Computed values

| Compound | Symmetry | System | Functional | Result |
|---|---|---|---|---|
| Sc-Mg-Cu compound Sc2MgCu2 | C2/m, #12 | without spin polarization | r2SCAN meta-GGA | theoretical density 4.31 g cm⁻³; E_coh 3.71 eV per atom; DOS at E_F 0.679 per eV per atom |
| RaSbI | Pnma | - | vdW-DF3-opt2 | theoretical density 6.56 g cm⁻³; energy above the convex hull of competing phases 7 meV/atom |